r2SCAN predicts that a Zn atom (bonded to 4 O and 1 H; to 4 O without the defect; 2.13 Å from the defect) at interstitial H (charge -1; as H on metal; nearest metals Zn at 1.6 Å, In at 2.1 Å, Zn at 2.1 Å, Ga at 3.0 Å and In at 3.2 Å) in InGaZnO4 in a low-density amorphous state at 4.75 g/cm³ (remark: not checked against measurements; a learned potential made the glass; usually not the lowest form at this charge; without the cell's charged background, about 0.2 eV higher per unit of positive charge; with the core hole its sign may differ) has an initial-state Zn 1s core-level shift (CLS) from the mean Zn binding energy in the defect-free film of 0.16 eV and a Zn 1s binding energy shift without final-state effects, relative to the same atom in the absence of the defect of -0.07 eV.